DFT results

ωB97M-V/SMD//B3LYP-D4 predicts that the first intermediate of the wet-etch step in which aqueous H3PO4 breaks the Si-N bond of the silicon nitride cluster SiF3-N(SiH3)2 (6 further explicit waters, etchant at 1 mol/L, associative path; at this point: adduct) has a Si-N Wiberg bond order (bond to the leaving group) of 0.74, an intrinsic atomic orbital charge on the central Si of 1.95 e, an intrinsic atomic orbital charge on the leaving N of -1.33 e and a Si-O Wiberg bond order (new bond) of 0.61.
ωB97M-V/SMD//B3LYP-D4 gives the second transition state in the aqueous cleavage of the Si-N bond of SiF2-NH in the ring SiF2NH(SiH2NH)3 (a cluster model of silicon nitride) by acid hydrolysis with H3O⁺ (3 further explicit waters, etchant at 1 mol/L, associative path; at this point: H transfer) a Si-N Wiberg bond order (bond to the leaving group) of 0.53, an intrinsic atomic orbital charge on the central Si of 1.91 e and an intrinsic atomic orbital charge on the leaving N of -0.95 e.